DFT results

Crystal  System  Theory  Remark  ¹⁷O C_Q [MHz]  Quadrupolar asymmetry parameter ηQ
amorphous InGaZnO4  O atom (of a hydroxyl; neighbours Ga at 1.92 Å (which has 4 O), Zn at 2.16 Å (5 O); H at 0.975 Å; 0.97 Å from the defect) at interstitial H (charge +1; as a hydroxyl; nearest metals Ga at 2.3 Å, Zn at 2.4 Å, Zn at 2.6 Å, In at 2.8 Å and In at 2.8 Å)  HSE06 on r2SCAN geometries  such values missed their lab check; a learned potential made the glass; includes a lasting rearrangement of the glass  -5.44  0.67